Calculated properties

HfZr3Se6 (C2/m) by r²SCAN -> calculated band gap 0.0 eV
Hg2CdTeSe2 (Cmc21, No. 36) by r2SCAN+rVV10 -> modulus of rigidity 13 GPa, modulus of elasticity 35 GPa